- Rb2PbCeO4 in P2/m, #10: HSE calculated min. direct gap 2.86 eV, calculated SOC-corrected band gap 2.62 eV, calculated smallest same-k valence-to-conduction gap with SOC 2.69 eV
- AcAlNpO6 in P312, #149: HSE calculated min. direct gap 3.69 eV